Calculated properties

* pre-reaction complex of the gas-phase ligand exchange NbH<sub>3</sub>F<sub>2</sub> + BH<sub>3</sub> → NbH<sub>4</sub>F + BH<sub>2</sub>F, 2S+1 = 1: ωB97X-D3(BJ) Nb-F distance (bond that the reaction breaks) 1.86 Å, Nb-F Mayer bond order (bond that the reaction breaks) 0.94, B-H distance (bond that the reaction breaks) 2.71 Å, B-H Mayer bond order (bond that the reaction breaks) 0.00, Nb-H distance (bond that the reaction forms) 1.73 Å, Nb-H Mayer bond order (bond that the reaction forms) 0.99